Calculated properties

With r²SCAN+U+rVV10, we obtain for MnF2 (I41/amd) a largest atomic moment of 4.25 μB, a magnetisation of 0.00 T and a lead of parallel spins over the best other order of -14 meV per magnetic atom. Experiment gives MnF2 (rutile, P42/mnm) an ordered moment of 5 μB (for Mn).